| Compound | Space group | Method | Hydrogenic donor binding energy [meV] | Orbit radius of a donor electron in the hydrogenic model [Å] | Static relative permittivity εr screening a point charge |
|---|---|---|---|---|---|
| Sr₂TiGeO₆ | P4/mmm | r²SCAN | 0.76 | 103.3 | 94.5 |